Computed values

A Zn atom (bonded to 4 O; 3.16 Å from the defect) at an O vacancy (charge 0; the missing O was bonded to 2 In, 1 Ga and 1 Zn; nearest metals Ga at 1.4 Å, In at 2.0 Å, Zn at 2.5 Å, In at 2.7 Å and Zn at 3.2 Å) in amorphous InGaZnO4 was studied in HSE06 on r2SCAN geometries (remark: such values missed their lab check; a learned potential made the glass), where its QCC C_Q for Zn-67 equals 16.6 MHz.

ε-dititanium nitride was studied in rev-vdW-DF2 (remark: not checked against measurements), where its harmonic-phonon reaction enthalpy for formation from solid Ti and N₂ gas (298 K, 1 bar) equals -1.429 eV per atom.

Within HSE06 ΔSCF on r2SCAN geometries, an O atom (of a hydroxyl; neighbours In at 2.08 Å (which has 5 O), In at 2.21 Å (6 O); H at 0.983 Å; 0.98 Å from the defect) at interstitial H (charge -1; as a hydroxyl; nearest metals In at 2.5 Å, In at 2.8 Å, In at 2.8 Å, Ga at 2.8 Å and Zn at 2.9 Å) in amorphous In-Ga-Zn-O (In:Ga:Zn = 10:1:1) (remark: a learned potential made the glass; it may ionize in a larger cell; metals trap two of the electrons, and in HSE06 such forms are almost never as stable as charge +1; includes a lasting rearrangement of the glass; without the cell's charged background, about 0.2 eV higher per unit of positive charge) is found to have an oxygen 1s core-level binding energy minus its mean value in the film without defects of 0.74 eV.

Within rev-vdW-DF2, an ordered monolayer of the thiol C12H26S (R-SH → RS* + ½ H2, R = dodecyl) on bare Ta(110) (3.72 molecules per nm², 2 per cell) (remark: this kind of calculation missed its lab check; such tilts were far too large) is found to have a mean polar angle of the tail axes w.r.t. the surface normal of 48 deg.

Within transition-state theory on rev-vdW-DF2//r2SCAN+rVV10, the reaction Ru(EtCp)(dmpd) → Ru(EtCp)* + dmpd* (Ru(EtCp)(dmpd) = (2,4-dimethylpentadienyl)(ethylcyclopentadienyl)ruthenium) at a full inhibitor layer of pyridine (bound by pyridine → C5H4N* + ½ H2; 4.5 per nm²) on clean TiN(100) (1.78 nm² cell, gas at 10 Pa) (remark: not checked against measurements; from a constrained structure, not a true saddle; its electronic state is in doubt; the final products' energy is unknown; with estimated vibrations) is found to have a base-10 logarithm of the per-site net rate in s⁻¹ at 150 °C, assuming no competing reactions of -105.0, a base-10 logarithm of the per-site net rate in s⁻¹ at 250 °C, assuming no competing reactions of -85.3 and a base-10 logarithm of the per-site net rate in s⁻¹ at 350 °C, assuming no competing reactions of -71.8.

Within r2SCAN ΔSCF on HSE06 geometries, an Al atom (bonded to 4 O at 1.74 to 1.79 Å; 4.9 Å into the amorphous Al2O3 from the interface) in a stack of Al₂O₃/Ge(001) interface (remark: atoms' shifts narrowly missed their lab check; one small model of the interface; the frozen core made Al's shifts 12% off in test molecules) is found to have an aluminum 2p binding energy minus its average over the interior of the amorphous Al₂O₃ layer of -0.04 eV.

Within detailed balance with unit sticking on RPBE//rev-vdW-DF2, CH₃CN on Mo(110) (remark: the same calculation in rev-vdW-DF2 missed its lab check on binding energies) is found to have a log10 k_des (s⁻¹) at 200 °C of -6.2, a log10 k_des (s⁻¹) at 300 °C of -2.1 and a log10 k_des (s⁻¹) at 400 °C of 0.7.

Si migration by the vacancy mechanism in Ti (space group P63/mmc) (on Ti's site, paired with a vacancy of Ti) was studied in r²SCAN (remark: not checked against measurements), where its migration barrier within the (001) plane equals 1.18 eV, its Em (3D), upper bound equals 1.56 eV, its peak energy of the highest impurity–vacancy exchange step, measured from the most strongly bound impurity–vacancy pair equals 1.18 eV and its impurity–vacancy binding energy (positive if attractive) equals 0.11 eV.

Within r2SCAN+rVV10, a single Ru adatom on Co(0001) with a quarter monolayer of N (remark: this method missed its lab check on metal adatoms; the added element's arrangement is assumed) is found to have a ΔE_ads from the free atom (negative = exothermic) of -5.679 eV.

The band of the in-plane vibration of H bonded to three W (the lower in wavenumber of 2 such; 2 modes per cell) at the reacting site after the step H2 → H* + H* (H2 dissociates at a bond to H) on bare W(110) (1.1 nm² cell) was studied in r2SCAN+rVV10 (remark: such values missed their lab check in r2SCAN+rVV10; the product may have lower forms), where its mean harmonic wavenumber weighted by IR intensity equals 790 1/cm and its ω_harm (D in place of H) equals 559 1/cm.

the gas-phase reaction Ta(NtBu)(NEt2)3 + SiH4 → Ta(NtBu)H(NEt2)2 + SiH3(NEt2) was studied in transition-state theory on PBE0-D3(BJ)//ωB97M-V (remark: not checked against measurements; the saddle lies below the separated products), where its log10(k′/s⁻¹), with k′ the pseudo-first-order rate constant at 100 Pa co-reactant and 200 °C equals -4.7, its log10(k′/s⁻¹), with k′ the pseudo-first-order rate constant at 100 Pa co-reactant and 300 °C equals -3.7 and its log10(k′/s⁻¹), with k′ the pseudo-first-order rate constant at 100 Pa co-reactant and 400 °C equals -2.9.

Within r2SCAN-D4//ωB97X-D3(BJ), the gas-phase dissociative electron attachment e⁻ + InMe2(dmae) → InMe2⁻ + dmae (dmae: 2-dimethylaminoethoxo) (remark: not checked against measurements) is found to have a thermochemical threshold at 0 K of 2.47 eV.

Within LDA, polar orthorhombic (Pca21) ZrO₂ with Gd on 6.25% of the cation sites and compensating vacancies on 1.56% of the O sites (clamped to the polar phase's (001) plane at +1% biaxial strain, in its own lowest orientation, one quasi-random Zr30Gd2O63 cell) (remark: not checked against measurements) is found to have a smallest pseudocubic lattice constant of 5.014 Å, a bpc (apc ≤ bpc ≤ cpc) of 5.093 Å and a longest cell edge in the pseudocubic setting of 5.268 Å.

Within GGA-PBEsol, an anatase TiO₂ supercell of 8 formula units with 1 Mg substituting for Ti and 2 F for O (lowest arrangement found, stress-free, space group Cm, the ideal anatase cell's axes a ≤ b, single domain at 0 K and fixed strain) (remark: the same calculation in r2SCAN+rVV10 missed its lab check) is found to have a mean static dielectric constant ε0 of 43.4, a static relative permittivity along the a axis of 61.9, a b-axis static k value of 46.5 and a static k value in the c direction of 21.8.

(2,4-dimethylpentadienyl)(ethylcyclopentadienyl)ruthenium adsorbed on Si(100)-(2×1), with one OH and one H on each dimer, and every OH on the same side of the row (coverage 0.85 per nm², intact) was studied in r2SCAN+rVV10, where its sum of the net atomic Bader charges over the adsorbate equals 0.06 e and its E_vac(after adsorption) − E_vac(before adsorption) equals -0.46 eV.

Within PBEsol on r2SCAN geometries, the model's 3 O atoms bonded to one Hf and one Ti in the amorphous HfO2 in a stack of sandwich of non-crystalline HfO₂ between TiN(001) slabs (oxygen content raised by 5.2 atoms per nm²) (remark: atoms' shifts narrowly missed their lab check; one small model of the interface; the stack has a lower, rebuilt form; the shift's zero is unsure by a few tenths of an eV) is found to have a site-averaged initial-state O 1s XPS shift relative to the mean line 3 to 5.5 Å away from the metal in amorphous HfO₂ of 0.18 eV, a minimum O 1s initial-state CLS with respect to the average line position 3–5.5 Å from the metal in a-HfO₂ of 0.11 eV and a maximum initial-state O 1s binding energy minus the mean value in the amorphous HfO₂ layer 3–5.5 Å from the metal of 0.23 eV.

the gas-phase dissociative electron attachment e⁻ + SnH2(iPr) → SnH2 + iPr⁻ was studied in PBE0-D3(BJ)//ωB97X-D3(BJ) (remark: not checked against measurements), where its thermochemical threshold at 0 K equals 1.80 eV.

Within RPBE//r2SCAN+rVV10, the reaction Zn* + 2 F* + SiH4(g) → Zn vacancy + ZnHF(g) + SiH3F(g) at a top Zn atom (originally bonded to 4 F and 1 O) on fluorine-passivated wurtzite ZnO(101̄0) with 11.9 fluorine atoms per nm² (1.34 nm² cell) (remark: r2SCAN+rVV10 missed its lab check on which materials etch; the surface is metastable, as it has a lower form) is found to have an overall reaction energy per removed atom of 0.61 eV.

Within ωB97M-V//ωB97X-D3(BJ), the gas-phase dissociative ionization e⁻ + AlF3(SMe2) → AlF2(SMe2) + F⁺ + 2 e⁻ (remark: not checked against measurements) is found to have a thermochemical threshold at 0 K of 24.51 eV.

Oxygen displaced off-center from the nickel lattice site in Ni₅Al₃ (space group Cmmm, no. 65) (the 4h Ni site, with the a axis shorter than b) was studied in RPBE + defect scattering theory (remark: not checked against measurements), where its average residual resistivity per at.% over crystal directions, dilute limit equals 29.4 μΩ cm per at.%.

A Si atom (bonded to 4 Si at 2.34 to 2.37 Å; 1.9 Å into the Si0.5Ge0.5 from the Si0.5Ge0.5/SiO2 interface at the channel's upper face) in a stack of HfO₂ with an interfacial layer of SiO₂ on Si₀.₅Ge₀.₅(001) strained to match silicon was studied in r2SCAN ΔSCF on HSE06 geometries (remark: atoms' shifts narrowly missed their lab check; one small model of the interface; the alloy is an ordered stand-in; the frozen core made Si's shifts 12% too large in test molecules), where its Si 2p XPS peak shift toward higher binding energy from the average position inside the Si₀.₅Ge₀.₅ equals -0.15 eV.

CH₃CH₂OH(ads) → CH₃CH₂O(ads) + H(ads) on Ir(111) at a F precoverage of 11.6 nm⁻² (1.03 nm² cell) was studied in rev-vdW-DF2 (remark: this method missed its lab check on clean surfaces' barriers; any barrier to entering the layer is left out), where its transition-state energy relative to the gas-phase reactant equals -0.60 eV.

AlMe3 adsorbed on α-quartz SiO2(0001) with 9.7 F per nm² (coverage 0.70 per nm², intact) was studied in r2SCAN+rVV10 (remark: at best metastable, as a reacted form is lower in r2SCAN+rVV10), where its shortest bond from adsorbate Al to surface F equals 2.19 Å and its largest change in Al-C bond length on adsorption equals 0.011 Å.

the gas-phase reaction e + SnF₂I → SnF₂ + I⁺ + 2e was studied in B2GP-PLYP-D3(BJ)//ωB97X-D3(BJ) (remark: not checked against measurements), where its thermochemical threshold at 0 K equals 10.79 eV.

Ge on Hf's site in HfZrO4 (space group Pc) (polar orthorhombic phase, Hf and Zr in alternate (001) planes, charge -1, spin 1/2, about C1 symmetry, nucleus: O with 1 Ge at 1.86 Å, 1 Hf at 2.14 Å and 1 Zr at 2.20 Å, 1.86 Å from the atom with the most spin) was studied in DD-PBE0 on HSE06 geometries (remark: this charge is never the stable one), where its isotropic hyperfine parameter a for ¹⁷O equals -71.7 MHz, its ¹⁷O anisotropic hfi parameter (A∥ − a)/2 equals -16.8 MHz, its e²qQ/h for ¹⁷O equals -4.38 MHz and its Voronoi atomic spin population ρ equals 0.100 electrons.

A F–N defect pair (F_O–N_O) in monoclinic gallium sesquioxide (charge +1, spin 1/2, on the O site with 3 Ga at a mean 1.91 Å and the O site with 3 Ga at a mean 1.87 Å, about C1 symmetry, nucleus: Ga with 1 N at 1.93 Å and 4 O at 1.94 to 2.08 Å, 1.93 Å from the atom with the most spin) was studied in HSE06 (remark: the isotropic part lacks core polarization), where its A_iso(⁶⁹Ga) equals -134 MHz and its dipolar hyperfine coupling T(⁶⁹Ga) (A∥ = A_iso + 2T) equals 2.26 MHz.

A surface Si atom (bonded to 3 Co, and to N of the adsorbate; 0.1 Å above the adsorbate-free surface's top heavy atom) beside intact adsorbed SiH3(NEt2) on Si-terminated bare CoSi₂(111) surface (outermost trilayer Si-Co-Si) (coverage 0.91 per nm²) was studied in r2SCAN+rVV10 (remark: at best metastable, as a reacted form is lower), where its length of the shortest silicon–cobalt bond equals 2.29 Å, its d_max(Si–Co) equals 2.32 Å and its substrate–adsorbate bond distance d(Si–N) equals 2.07 Å.

A vacancy of C next to interstitial H in 4H-SiC (space group P63mc) (in its lowest form at each charge) was studied in DD-r2SCAN (remark: not checked against measurements), where its E(+/0) - E_VBM equals 2.13 eV, its ∂(ε(+1/0) − E_VBM)/∂P equals 1 meV/GPa and its pressure coefficient of the (+1/0) transition level relative to the conduction band, as depth below the CBM equals 2 meV/GPa.

the aqueous cleavage of the Si-Si bond of SiH2(OH)-SiH2BH3⁻ (a cluster model of boron-doped silicon) by OH⁻ (3 further explicit waters, etchant at 1 mol/L, associative path) was studied in PBE0-D3(BJ)/SMD//B3LYP-D4 (remark: this method missed its lab check; continuum solvation is poor at so high a charge; B3LYP-D4 and ωB97M-V disagree, so the saddle may be misplaced), where its Gibbs free energy of activation ΔG‡ at 25 °C for the greatest climb from the reactants or any previously reached minimum equals 94.5 kJ/mol and its log10 of the Eyring rate constant per bond (s⁻¹) at 25 °C and 1 M etchant equals -3.8.

The reaction [C6H6N]* + Mo(cht)(CO)3 → [C6H6N]Mo(cht)(CO)2* + CO (Mo(cht)(CO)3 = tricarbonyl(cycloheptatriene)molybdenum) at a full inhibitor layer of aniline (bound by aniline + OH* → C6H6N* + H2O; 4.5 per nm²), less one molecule per cell, on amorphous Al2O3 with 7.2 OH per nm² (1.11 nm² cell, gas at 10 Pa) was studied in transition-state theory on ωB97M-V//r2SCAN+rVV10 (remark: not checked against measurements; a spectator ligand has slipped on or left its metal; from a constrained structure, not a true saddle; one patch of a glass that a learned potential made; the slab has a lower form; with estimated vibrations), where its Arrhenius Ea of the reaction from the adsorbed state at 250 °C equals 2.00 eV, its log10 of the rate constant from the adsorbed state in s⁻¹ at 250 °C equals -7.4 and its log10 of the reaction probability at 250 °C equals -18.8.

Y(MeCp)3 adsorbed on bare Cu(111) (coverage 0.67 per nm², intact) was studied in r2SCAN+rVV10, where its shortest bond from adsorbate C to surface Cu equals 2.40 Å, its largest change in Y-C bond length on adsorption equals 0.095 Å and its maximum change in C–C bond length upon adsorption equals 0.019 Å.

Within PBEsol ΔSCF on r2SCAN+rVV10 geometries, a C atom (bonded to H and 2 C) of intact adsorbed Pt(MeCp)Me3 on O-precovered Ru(0001) (0.25 ML, hcp sites, 2×2) (coverage 0.99 per nm²) (remark: its lab check passed, but had no case like this; partly dissociated, with a bond stretched by over 18%) is found to have a binding energy of the C 1s photoemission line (zero at the Fermi level, calibrated using one measured line) of 283.39 eV.